Calculated properties

Formula & Space group & Method & Remark & Result \\
\hline
MgTe & Cmc21 & PET-OMAD-S (machine-learned potential) & - & shear modulus (Hill average) 11.45 GPa; Young's modulus (Hill average) 31.09 GPa; Poisson's ratio (Hill average) 0.357; longitudinal speed of sound in a polycrystal 3.694 km/s; transverse speed of sound in a polycrystal 1.740 km/s; elastic Debye temperature 181.1 K \\
intermetallic Ga8Al3 & No. 12 & PET-OMAD-S (machine-learned potential) & doubtful: it relaxed to a cell whose proportions differ from the given one's by over 8% & shear modulus (Hill average) 6.67 GPa; Young's modulus (Hill average) 19.31 GPa; Poisson's ratio (Hill average) 0.447; longitudinal speed of sound in a polycrystal 3.517 km/s; transverse speed of sound in a polycrystal 1.089 km/s; elastic Debye temperature 143.2 K \\
Pb3SnS3Se & R3m & DFT-PBEsol & - & shear modulus (Hill average) 32.40 GPa; Young's modulus (Hill average) 81.95 GPa; elastic constant C11 99.10 GPa; elastic constant C12 29.83 GPa; elastic constant C13 45.18 GPa; elastic constant C33 83.51 GPa \\
MgNiP & P4/nmm & MACE-MPA-0 (machine-learned potential) & - & shear modulus (Hill average) 41.07 GPa; Young's modulus (Hill average) 109.0 GPa; elastic constant C11 173.5 GPa; elastic constant C12 57.72 GPa; elastic constant C13 78.88 GPa; elastic constant C33 170.1 GPa \\
cesium barium thorium sulfide (Cs2BaThS4) & No. 10 & MACE-MPA-0 (machine-learned potential) & - & shear modulus (Hill average) 17.17 GPa; Young's modulus (Hill average) 43.72 GPa; Poisson's ratio (Hill average) 0.273 \\
intermetallic CoPtCu2 & No. 139 & PET-OMat-S (machine-learned potential) & - & shear modulus (Hill average) 55.18 GPa; Young's modulus (Hill average) 149.2 GPa; elastic constant C11 213.3 GPa; elastic constant C12 145.9 GPa; elastic constant C13 148.0 GPa; elastic constant C33 199.5 GPa \\
HgAlGaTe2Se2 & No. 1 & PET-OMAD-S (machine-learned potential) & - & shear modulus (Hill average) 17.50 GPa; Young's modulus (Hill average) 44.24 GPa; highest zone-centre vibration of the computed cell 353.4 cm⁻¹; energy of mixing from HgGa2Te2Se2 and HgAl2Te2Se2 in the P1 structure 3.970 meV/atom; Poisson's ratio (Hill average) 0.264; longitudinal speed of sound in a polycrystal 3.036 km/s \\
TaTi5 & P6/mmm & EAM (force field) & - & shear modulus (Hill average) 32.30 GPa; Young's modulus (Hill average) 88.58 GPa; elastic constant C11 184.8 GPa; elastic constant C12 108.0 GPa; elastic constant C13 53.83 GPa; elastic constant C33 232.0 GPa \\
CaNb2O6 & C2/m & MACE-MPA-0 (machine-learned potential) & - & shear modulus (Hill average) 45.83 GPa; Young's modulus (Hill average) 117.6 GPa; Poisson's ratio (Hill average) 0.283; longitudinal speed of sound in a polycrystal 6.059 km/s; transverse speed of sound in a polycrystal 3.331 km/s; elastic Debye temperature 454.6 K \\
intermetallic HfTi2Al4 & No. 139 & PET-OMAD-S (machine-learned potential) & - & shear modulus (Hill average) 64.43 GPa; Young's modulus (Hill average) 160.0 GPa; elastic constant C11 186.5 GPa; elastic constant C12 87.43 GPa; elastic constant C13 63.51 GPa; elastic constant C33 142.8 GPa \\
cadmium zinc telluride (CdZn2Te3) & No. 44 & bond-order (force field) & - & shear modulus (Hill average) 21.08 GPa; Young's modulus (Hill average) 55.30 GPa; Poisson's ratio (Hill average) 0.311; longitudinal speed of sound in a polycrystal 3.616 km/s; transverse speed of sound in a polycrystal 1.892 km/s; elastic Debye temperature 204.1 K \\
intermetallic MoNiCu2 & No. 99 & PET-OMat-S (machine-learned potential) & - & shear modulus (Hill average) 71.04 GPa; Young's modulus (Hill average) 187.9 GPa; elastic constant C11 311.8 GPa; elastic constant C12 88.90 GPa; elastic constant C13 144.7 GPa; elastic constant C33 216.0 GPa \\
intermetallic Co3Pt2Ni4 & No. 12 & SevenNet-l3i5 (machine-learned potential) & - & shear modulus (Hill average) 86.54 GPa; Young's modulus (Hill average) 232.2 GPa; Poisson's ratio (Hill average) 0.342; longitudinal speed of sound in a polycrystal 5.404 km/s; transverse speed of sound in a polycrystal 2.649 km/s; elastic Debye temperature 386.9 K \\
MnIn & P4/mmm & DFT-HSE06 & doubtful & shear modulus (Hill average) 28.10 GPa; Young's modulus (Hill average) 72.70 GPa; elastic constant C11 96.91 GPa; elastic constant C12 41.31 GPa; elastic constant C13 36.15 GPa; elastic constant C33 107.6 GPa \\
intermetallic Ir5RhCo10 & No. 21 & PET-OMat-S (machine-learned potential) & - & shear modulus (Hill average) 122.2 GPa; Young's modulus (Hill average) 287.1 GPa; highest zone-centre vibration of the computed cell 243.7 cm⁻¹; energy of mixing from Rh3Co5 and Ir3Co5 in the I-4m2 structure 0.530 meV/atom; Poisson's ratio (Hill average) 0.174; longitudinal speed of sound in a polycrystal 4.685 km/s \\
intermetallic PdCu5Zn6 & No. 65 & PET-MAD-S 1.6 (machine-learned potential) & - & shear modulus (Hill average) 27.68 GPa; Young's modulus (Hill average) 77.02 GPa; Poisson's ratio (Hill average) 0.391; longitudinal speed of sound in a polycrystal 4.181 km/s; transverse speed of sound in a polycrystal 1.768 km/s; elastic Debye temperature 254.7 K \\
SnGeSb4Te8 & Pm & SevenNet-l3i5+D3(BJ) (machine-learned potential) & - & shear modulus (Hill average) 16.52 GPa; Young's modulus (Hill average) 44.30 GPa; Poisson's ratio (Hill average) 0.341 \\
strontium silver zinc silicide (SrAgZnSi2) & No. 119 & MACE-MPA-0 (machine-learned potential) & - & shear modulus (Hill average) 37.07 GPa; Young's modulus (Hill average) 92.80 GPa; elastic constant C11 114.9 GPa; elastic constant C12 19.89 GPa; elastic constant C13 45.72 GPa; elastic constant C33 110.7 GPa \\
In3Ga2P3Sb2 & No. 8 & PET-OMat-S (machine-learned potential) & - & shear modulus (Hill average) 29.06 GPa; Young's modulus (Hill average) 73.28 GPa; Poisson's ratio (Hill average) 0.261; Vickers hardness (empirical estimate) 4.388 GPa; longitudinal speed of sound in a polycrystal 4.265 km/s; transverse speed of sound in a polycrystal 2.425 km/s \\
Zn2Sn2P3As & C2 & DFT-PBEsol & - & shear modulus (Hill average) 38.60 GPa; Young's modulus (Hill average) 97.80 GPa; Poisson's ratio (Hill average) 0.267 \\
Ag2HgGeS3Te & Cm & DFT-PBEsol & - & shear modulus (Hill average) 15.80 GPa; Young's modulus (Hill average) 42.71 GPa; Poisson's ratio (Hill average) 0.352; longitudinal speed of sound in a polycrystal 3.358 km/s; transverse speed of sound in a polycrystal 1.606 km/s; elastic Debye temperature 186.0 K \\
calcium tantalum nitride (CaTaN2) & No. 166 & PET-MAD-S 1.6 (machine-learned potential) & - & shear modulus (Hill average) 141.3 GPa; Young's modulus (Hill average) 345.7 GPa; elastic constant C11 424.7 GPa; elastic constant C12 121.8 GPa; elastic constant C13 100.0 GPa; elastic constant C33 384.9 GPa \\
cesium rubidium gold antimonide (Cs3Rb2AuSb2) & No. 166 & PET-OMAD-S (machine-learned potential) & - & shear modulus (Hill average) 7.25 GPa; Young's modulus (Hill average) 18.76 GPa; elastic constant C11 28.42 GPa; elastic constant C12 12.02 GPa; elastic constant C13 4.66 GPa; elastic constant C33 36.85 GPa \\
lithium tin sulfide (Li2SnS3) & No. 9 & SevenNet-0 (machine-learned potential) & - & shear modulus (Hill average) 12.40 GPa; Young's modulus (Hill average) 32.16 GPa; highest zone-centre vibration of the computed cell 345.6 cm⁻¹; Poisson's ratio (Hill average) 0.297; longitudinal speed of sound in a polycrystal 3.935 km/s; transverse speed of sound in a polycrystal 2.114 km/s \\